CCSD(T)//ωB97X-D3(BJ) predicts that the protonolysis reaction ZrF4(g) + HBr(g) → ZrBrF3(g) + HF(g) (remark: the same calculation in ωB97M-V missed its lab check on activation energies; the saddle lies below the separated products; its basis overbinds saddles with such heavy atoms, so the barrier is probably too low) has an activation enthalpy at 298 K (from separated reactants, singlet path) of 14.0 kJ/mol.